Co2NiAgAl4 (Cmmm), neutral Al-on-Ni antisite, 32 atoms per supercell; TM; density of states within about 0.4 eV of the Fermi level: 0.483 states/eV per atom
TiMoAl4 (Imma), (110) slab, film thickness 8.2 Å; DFT-LDA; work function: 4.39 eV
TaCo4Al3 (I4/mmm), (100) slab, film thickness 4.1 Å; r²SCAN; mean distance to the nearest neighbour: 2.443 Å; distance between the film's outermost nuclei: 2.136 Å; shortest distance between two atoms: 2.418 Å
PbFCl-type BaFI, (100) slab, film thickness 11.5 Å; HSE06@PBE; ionization potential: 5.77 eV
Zr3Ti3GaSb2 (P-62m), Pb dopant on a Sb site, 1 in every 6 substituted; optB88-vdW (remark: doubtful: it includes the strain energy of another functional's geometry); substitution energy: 1.57 eV
yttrium indium oxide (Pnma); r2SCAN+D3(BJ); formation energy: -2.87 eV per atom
Ir2CuZn5 (I4/mmm), Ru dopant on an Ir site, 1 in every 8 substituted; r2SCAN-L; density of states within about 0.4 eV of the Fermi level: 0.342 states/eV per atom
Fe3Ir8 (C2/m), (100) surface, 12.2 Å film; GGA-PBEsol; density of states within about 0.2 eV of the Fermi level: 1.174 states/eV per atom; spin polarisation near the Fermi level: -0.25 %; largest spin moment on one atom: 2.797 μB
Mn4Co5Cu3Al4 (P-43m); r²SCAN (remark: doubtful: it includes the strain energy of another functional's geometry); formation energy: -0.33 eV per atom
Ni3Ti-type TiPt3, (0001) slab, film thickness 6.7 Å; vdW-DF3-opt1; density of states within about 0.2 eV of the Fermi level: 0.698 states/eV per atom
La4CoTe2 (I4/mmm); WC; density of states within about 0.2 eV of the Fermi level: 0.791 states/eV per atom
CsPdTe (C2/m), (010) slab, film thickness 9.1 Å; r²SCAN; ionization potential: 4.28 eV
Ta2Co2Al (P4/mbm), (100) surface, 6.8 Å film; GGA-PBEsol; surface energy: 2.87 J/m²
TiAl3-type VPd3, (100) slab, film thickness 3.8 Å; GGA-PBEsol (remark: not the ground state); work function: 4.98 eV
tungsten mononitride (Pm-3m), (110) slab, film thickness 6.7 Å; PET-OMat-S (machine-learned potential); surface energy: 2.99 J/m²
NbGa5Se9 (P1), long dopant–dopant distance; AM05 (remark: doubtful: it includes the strain energy of another functional's geometry); interaction energy of the pair (negative for attraction): -0.032 eV
Nb2AuC (R3m), (11-20) slab, film thickness 9.4 Å; GGA-PBEsol; surface energy: 2.48 J/m²
famatinite-type Cu3AsSe4, Ta dopant on a Cu site (site 2 of 2), 1 in every 15 substituted; r²SCAN; density of states within about 0.4 eV of the Fermi level: 0.368 states/eV per atom
chalcopyrite silver indium telluride, Mo dopant on an Ag site, 1 in every 8 substituted; r²SCAN; lattice constant a: 6.513 Å; lattice constant c: 12.90 Å; mean distance from the doped site to its 4 nearest neighbours: 2.620 Å; change in volume per atom: 0.269 %
ordered Sr0.5Ca0.5Cu2O2 (I-4m2); HSE; formation energy: -1.47 eV per atom
RbInP (C2/m), (010) slab, film thickness 6.2 Å; r2SCAN+rVV10+SOC; surface energy: 0.63 J/m²
LaPd4Se2 (P4_2/mnm), K dopant on a La site, 1 in every 4 substituted; HSE (remark: doubtful); substitution energy: 3.14 eV
Ni2AgIn2 (P3m1), (11-20) surface, 4.3 Å film; HSEsol (remark: doubtful); density of states within about 0.2 eV of the Fermi level: 0.465 states/eV per atom
MgPbS2 (C2/m); GGA-PBEsol; mean electron effective mass: 0.28 electron masses